wurtzite AlN [P63mc], Ca on Al's site next to Zn on Al's site, charge 0, spin 1, about C1 symmetry, nucleus: N with 2 Al at 1.86 Å, 1 Zn at 2.04 Å and 1 Ca at 2.20 Å, 3.8 Å from the atom with the most spin by HSE06 => principal ¹⁴N hyperfine value (smallest in size) -5.98 MHz, principal ¹⁴N hyperfine value (middle in size) -6.50 MHz, principal ¹⁴N hyperfine value (largest in size) 44.9 MHz, core-polarization part of the isotropic ¹⁴N hyperfine coupling -17.1 MHz
gallium nitride (GaN), nearest-neighbor Sc_Ga–Vac_Ga pair, charge -2, spin 1/2, about C1 symmetry, nucleus: N with 4 Ga at 1.95 to 1.96 Å, 2.97 Å from the atom with the most spin, the higher in isotropic coupling's size of 2 such by HSE06 => principal ¹⁴N hyperfine value (smallest in size) 2.87 MHz, principal ¹⁴N hyperfine value (middle in size) 2.88 MHz, principal ¹⁴N hyperfine value (largest in size) 8.89 MHz, core-polarization part of the isotropic ¹⁴N hyperfine coupling -1.87 MHz